TiBi2MgO6 (R-3, no. 148) (+3% biaxial strain in the (0001) plane) was studied in vdW-DF, where its energy difference ΔE with respect to the unstrained lattice equals 17.46 meV per atom and its average in-plane stress (tensile positive) equals 6.653 GPa.
Within PET-MAD-S 1.6+D3(BJ) (machine-learned potential), Mo2S2SeTe (P3m1, no. 156) (+3% biaxial strain in the (0001) plane) is found to have an energy difference ΔE with respect to the unstrained lattice of 21.42 meV per atom and an average in-plane stress (tensile positive) of 5.585 GPa.
Co2Ni3Si10 (C2/m) (+2% biaxial strain in the (001) plane) was studied in PET-OMat-S (machine-learned potential), where its energy difference ΔE with respect to the unstrained lattice equals 5.588 meV per atom and its average in-plane stress (tensile positive) equals 3.541 GPa.
Sn2V (P6422, no. 181) (+1.2% uniaxial strain along [0001]) was studied in PET-OMat-S (machine-learned potential), where its energy difference ΔE with respect to the unstrained lattice equals 1.073 meV per atom and its σ (uniaxial, tension positive) equals 1.498 GPa.